DFT-r2SCAN run on Ba2AgIn4Sn3 (P-4m2) finished: Re εr at 633 nm wavelength = -0.23, Im(ε) at 633 nm = 21
r²SCAN+rVV10 run on SnLa6Ge2Te3 (#12) finished: La–Ge nearest-neighbor distance = 3.08 Å, La–Sn nearest-neighbor distance = 3.19 Å, La–Te nearest-neighbor distance = 3.26 Å
r²SCAN+rVV10 run on CeLa2K3S6 (#12) finished: mean Bader basin volume V_Bader of K = 21.4 Å3, mean Bader basin volume V_Bader of La = 21.4 Å3, mean Bader basin volume V_Bader of Ce = 20.7 Å3, mean Bader basin volume V_Bader of S = 35.6 Å3
DFT-r2SCAN run on LaNiRhSi2 (P4/nmm) finished: mean Bader basin volume V_Bader of La = 19.7 Å3, mean Bader basin volume V_Bader of Ni = 15.1 Å3, mean Bader basin volume V_Bader of Rh = 18.9 Å3, mean Bader basin volume V_Bader of Si = 14.9 Å3
r²SCAN+rVV10 run on OsSrCl6 (#166) finished: hole effective mass in the ab plane = 10 m_e, mh* (∥ c) = 4.9 m_e
r²SCAN+U run on Bi25TiO39 (P1) finished: mean Bader basin volume V_Bader of Bi = 20.4 Å3, mean Bader basin volume V_Bader of Ti = 8.0 Å3, mean Bader basin volume V_Bader of O = 14.4 Å3
DFT-r2SCAN run on Au8Ag2Si (#44) finished: mean Bader basin volume V_Bader of Ag = 15.4 Å3, mean Bader basin volume V_Bader of Au = 19.3 Å3, mean Bader basin volume V_Bader of Si = 9.7 Å3
DFT-r2SCAN run on Au6MgCa (#123) finished: spectral reflectance R(λ) at 450 nm = 53 %, spectral reflectance R(λ) at 550 nm = 79 %, spectral reflectance R(λ) at 633 nm = 82 %, spectral reflectance R(λ) at 650 nm = 83 %